First-principles data

With HSE, we obtain for the Vac_Ga[0] defect (site 2 of 3) in Ga5InAs6 (space group P-4m2, #115) (24-atom cell, from the pure elements) (remark: doubtful: it includes the strain energy of another functional's geometry) a defect formation enthalpy ΔHf of 4.26 eV.
Calculations on Pd8SbP2 (space group C2/m) with HSEsol yield a calculated band gap Eg of 0.00 eV.
Calculations on a neutral Sn vacancy (site 1 of 2) in Pd12AuSn3 (space group P4/mmm) (32-atom cell) with r²SCAN yield an electronic density of states near the Fermi level (within about 0.4 eV) of 0.799 states/eV per atom.
With GGA-PBEsol, we obtain for NiV(110) surface (space group P4/mmm, #123) (10.6 Å film) a calculated band gap Eg of 0.00 eV.
With r2SCAN+D3(BJ), we obtain for a two-dimensional structure of ScHCl (space group R-3m, #166) (3 layers) an E_vac − EF of 3.73 eV.
With r²SCAN, we obtain for the Fe_W defect in W2Zr2C3 (space group R-3m, #166) (1 in 8) a substitution energy of 1.17 eV.
Calculations on Al2O3 (space group C2/c, #15) with HSEsol yield a calculated band gap Eg of 6.43 eV. In the lab, Al2O3 (α (sapphire), R-3c) shows a band gap of 8.8 eV.
With GGA-PBEsol, we obtain for the (110) surface of ScAuCuGa (space group F-43m) (6.7 Å film) an E_vac − EF of 4.12 eV.
With GGA-PBEsol, we obtain for In4Ag2PdBa(10-10) surface (space group R-3m, #166) (6.7 Å film) an electronic density of states near the Fermi level (within about 0.2 eV) of 0.451 states/eV per atom.
With GGA-PBEsol, we obtain for Ta3MgB8 (space group P6/mmm, #191) an electronic density of states near the Fermi level (within about 0.4 eV) of 0.232 states/eV per atom.
With HSE, we obtain for ZnHgBe2Se4(010) surface (space group Cm, #8) (5.8 Å film) a calculated band gap Eg of 2.70 eV.
With LDA, we obtain for the H_i[0] defect in Ga6NP2As3 (space group C2, #5) (36-atom cell, from the pure elements) (remark: doubtful: it includes the strain energy of another functional's geometry) a defect formation enthalpy ΔHf of 0.17 eV.
Calculations on RuCaO3 (space group Pnma, #62) with GGA-PBEsol (remark: doubtful) yield an E_f of -1.91 eV atom⁻¹.
With HSE12s, we obtain for AlTi2(10-10) surface (space group P6_3/mmc, #194) (7.8 Å film) a calculated band gap Eg of 0.00 eV.
With GGA-PBEsol, we obtain for Sn7Cu4Ni2Sb (space group Pm, #6) a ρ of 8.162 g/cc, an average nearest-neighbor distance ⟨dNN⟩ of 2.564 Å, an a of 7.272 Å, a lattice parameter b of 4.199 Å, a c lattice constant of 9.150 Å and a β angle of the conventional unit cell of 105.3 degrees.
With SCAN+rVV10, we obtain for a two-dimensional structure of Ti2ZrTe6 (space group P-31m, #162) (1 layer) (remark: doubtful: it includes the strain energy of another functional's geometry) an E_f of -0.73 eV atom⁻¹.
Calculations on the Vac_Ti[0] defect in Ti6N (space group P-31m, #162) (28-atom cell, N-rich) with GGA-PBEsol yield a defect formation enthalpy ΔHf of 2.44 eV.
Calculations on the Cd_Ag defect (9-fold site) in Al6Ag4Ca (space group P-6m2, #187) (1 in 12) with GGA-PBEsol yield an electronic density of states near the Fermi level (within about 0.4 eV) of 0.303 states/eV per atom.
Calculations on VBaN3(100) surface (space group Cmcm, #63) (6.4 Å film) with GGA-PBEsol yield a magnetic moment of 0.14 μ_B/atom.
Calculations on DyAsO4 (space group I41/amd) with GGA-PBEsol yield a calculated band gap Eg of 0.00 eV.
With optB88-vdW, we obtain for the As_N defect (site 4 of 4) in W4VCN4 (space group P3m1, #156) (1 in 16) (remark: doubtful: it includes the strain energy of another functional's geometry) a substitution energy of 4.25 eV.
With r²SCAN, we obtain for the Sn_Al defect (site 4 of 4) in Al4Ga4AsSb7 (space group Cm, #8) (1 in 12) an a of 14.34 Å, a lattice parameter b of 4.351 Å, a c lattice constant of 14.96 Å, an average distance from the dopant site to its 4 nearest neighbors of 2.794 Å and a per-atom volume change ΔV/V0 of 1.370 %.
Calculations on RhLaMgSi2 (space group F222, #22) with HSE yield a calculated band gap Eg of 0.00 eV.
With r²SCAN, we obtain for the Vac_Al[0] defect in Al4RhMg2Ge2 (space group C2/m, #12) (36-atom cell, from the pure elements) a defect formation enthalpy ΔHf of 1.21 eV.